First-principles data

r²SCAN gives K2CuF8 (C2/m) an electron effective mass m* of 4.10 m_0.